Calculated properties

PdThSi(10-13) slab in P6_3mc by r²SCAN → surface energy γ 1.51 J/m²
TaZrSb in I4/mmm by r²SCAN → surface energy of the most stable facet and termination 0.69 J/m², work function Φ for the most stable facet and termination 4.21 eV